c-BN, substitutional Cu on the B site, charge +1, spin 3/2, about Td symmetry, nucleus: Cu with 4 N at 1.80 Å, part of the defect and with the most spin; r2SCAN on HSE06 geometries (remark: transition-metal guests' couplings missed their lab check; much of the isotropic part may be the PAW potential's error; the orbital term is left out, and may be large); isotropic ⁶³Cu hyperfine coupling a: -178 MHz
wurtzite ZnO [P63mc], Cu on Zn's site next to Li on Zn's site, charge -1, spin 1/2, about Cs symmetry, nucleus: Cu with 4 O at 1.86 to 2.02 Å, part of the defect and with the most spin; PBEsol on HSE06 geometries (remark: transition-metal guests' couplings missed their lab check; much of the isotropic part may be the PAW potential's error; the orbital term is left out, and may be large); isotropic ⁶³Cu hyperfine coupling a: -127 MHz